Computed values

[DFT-PBEsol] Ta_5/SiO2(101) (α-cristobalite, 2.4 OSiMe3 nm⁻², 2.4 OH nm⁻²), lowest total energy among the structures sampled, no cluster-surface reaction (remark: the same calculation in r2SCAN+rVV10 missed its lab check; an atom lies within the surface; may include a change of the surface itself; rests on an intact structure that is metastable against reacting with the surface): binding energy per atom against isolated adatoms (positive if bound) = 4.76 eV, energy to detach one atom as an isolated adatom = 6.46 eV
[DFT-PBEsol] a 2-atom In cluster on bare Si(100), with buckled dimers (p(2×2)), lowest form found, unreacted with the surface (remark: the same calculation in r2SCAN+rVV10 missed its lab check): binding energy per atom against isolated adatoms (positive if bound) = 0.01 eV, energy to detach one atom as an isolated adatom = 0.02 eV, binding energy per atom against free atoms (positive if bound) = 2.89 eV